Simulation summary

compound & symmetry & system & functional & result \\
\hline
Ag2 Br6 In1 Sc1 & R3 & - & PET-MAD-S 1.6 (machine-learned potential) & lowest optical phonon at the zone centre (negative if imaginary) 33.04 cm⁻¹ \\
Al2 As3 Bi3 In4 & P3m1 & - & PET-OMat-S (machine-learned potential) & lowest optical phonon at the zone centre (negative if imaginary) 13.48 cm⁻¹ \\
ordered AlP$_{0.2}$Sb$_{0.8}$ & I-4 & (001)-plane biaxial strain: -1.2% & r²SCAN & lowest optical phonon at the zone centre (negative if imaginary) 87.90 cm⁻¹; mean lattice thermal conductivity at 300 K 34.31 W/(m K); lattice thermal conductivity across the c axis at 300 K 33.90 W/(m K); lattice thermal conductivity along the c axis at 300 K 35.14 W/(m K); mean lattice thermal conductivity at 300 K with a single isotope of each element 35.06 W/(m K) \\
Sr2Al3Zn & R-3m & - & MACE-MPA-0 (machine-learned potential) & lowest optical phonon at the zone centre (negative if imaginary) 103.0 cm⁻¹ \\
As1 Hf4 N2 Te1 & P-6m2 & - & GGA-PBEsol & lowest optical phonon at the zone centre (negative if imaginary) 71.35 cm⁻¹; resistivity from phonons at 300 K (in the basal plane) 34.39 μΩ cm; resistivity from phonons at 300 K (along c) 24.05 μΩ cm; electron-phonon coupling constant λ 0.447; electrons' mean free path at 300 K 6.071 nm \\
Rb2HfFBr5 & I4mm & - & r²SCAN & lowest optical phonon at the zone centre (negative if imaginary) -27.25 cm⁻¹; mean electronic relative permittivity 2.877; long-wavelength refractive index (mean over directions) 1.696; birefringence (extraordinary less ordinary index) -0.075 \\
AlB2-type magnesium diboride & - & - & GGA-PBEsol & lowest optical phonon at the zone centre (negative if imaginary) 338.9 cm⁻¹ \\
Cd1 Hf1 N2 & R-3m & (0001)-plane biaxial strain: +1.6% & GGA-PBEsol & lowest optical phonon at the zone centre (negative if imaginary) 61.51 cm⁻¹; mean electronic relative permittivity 9.751; long-wavelength refractive index (mean over directions) 3.123; birefringence (extraordinary less ordinary index) -0.284 \\